DFT results

Q: What does RPBE give for a single Ni atom adsorbed at a close-packed step of Mo(110) (remark: the same calculation in r2SCAN+rVV10 missed its lab check on metal adatoms)?
A: The adsorption energy at the step's foot, from the free atom (negative if bound) is -4.467 eV.

Q: What does PBEsol give for a single Cu adatom at an A-type step on Cu(111) with Ni in every other edge site (remark: the same calculation in r2SCAN+rVV10 missed its lab check on metal adatoms; the added element's arrangement is assumed)?
A: The adsorption energy at the step's foot, from the free atom (negative if bound) is -3.871 eV.